Calculated properties

tetragonal CrAs in I4_1md, tetragonal was studied in r2SCAN, where its magnetic moment equals 1.5 Bohr magnetons per atom. When CrAs (zincblende, F-43m) is measured, the saturation moment per atom is 1.5 μB (film, 300 K, epitaxial on GaAs(001), field in plane, SQUID magnetometry).
Within vdW-DF3-opt2, trigonal SbS in P-3m1, trigonal (ε_biax = -1% in the (0001) plane) is found to have a strain energy per atom of 1.454 meV per atom and an avg. in-plane stress (+ = tension) of -0.914 GPa.